DFT results

transition-state theory on HSE06-D3(BJ)//r2SCAN+rVV10 predicts that acetone adsorbed on a-HfO2 (6.7 OH/nm²) (1.19 nm² supercell) (remark: not checked against measurements; one patch of a glass that a learned potential made) has a Arrhenius activation energy of molecular desorption (250 °C) of 0.97 eV, a log10 of the rate constant of molecular desorption in s⁻¹ (150 °C) of 5.6, a log10 of the rate constant of molecular desorption in s⁻¹ (250 °C) of 7.8, a log10 of the rate constant of molecular desorption in s⁻¹ (350 °C) of 9.3 and a log10 of the rate constant of molecular desorption in s⁻¹ (450 °C) of 10.4.
transition-state theory on rev-vdW-DF2//r2SCAN+rVV10 predicts that the reaction [C3H2N2]H* + HfCl4 → [C3H2N2]HfCl3* + HCl at a full inhibitor layer of imidazole (bound by imidazole → C3H3N2* + ½ H2; 6.1 per nm²), less one molecule per cell, on clean Cu(111) (1.48 nm² supercell, gas pressure 10 Pa) (remark: not checked against measurements; with estimated vibrations) has a Arrhenius activation energy of the reaction from the adsorbed state (250 °C) of 1.76 eV, a log10 of the rate constant of the reaction from the adsorbed state in s⁻¹ (250 °C) of -3.9 and a log10 of the reaction probability per collision (250 °C) of -14.5.
transition-state theory on r2SCAN+rVV10 gives the reaction [C5H7O2]* + Ru(cymene)(chd) → [C5H7O2]Ru(cymene)* + chd (Ru(cymene)(chd) = (1,3-cyclohexadiene)(p-cymene)ruthenium) at a full inhibitor layer of acetylacetone (enol) (bound by Hacac + NH2* → C5H7O2* + NH3; 3.4 per nm²), less one molecule per cell, on amorphous Si3N4, surface groups: 4.3 NH2/nm² + 4.3 NH/nm² (1.16 nm² supercell, gas pressure 10 Pa) (remark: not checked against measurements; a spectator ligand has slipped on or left its metal; crowded by its periodic images; from a constrained structure, not a true saddle; its edge-sharing tetrahedra may be unusually reactive; one patch of a glass that a learned potential made; the products lie above the transition state; the slab has a lower form; with estimated vibrations) a log10 of the net rate per site in s⁻¹, ignoring competing reactions (150 °C) of -23.6, a log10 of the net rate per site in s⁻¹, ignoring competing reactions (250 °C) of -19.1 and a log10 of the net rate per site in s⁻¹, ignoring competing reactions (350 °C) of -16.1.
r2SCAN+rVV10 gives bis(ethylbenzene)molybdenum adsorbed on amorphous SiO2 with 4.1 Si-CH3 per nm² (1.45 nm² cell) (remark: one patch of a glass that a learned potential made; the slab may have a lower form) a shortest distance from the molecule's H to the surface's H of 2.17 Å and a net Bader charge of the adsorbed molecule of 0.02 e.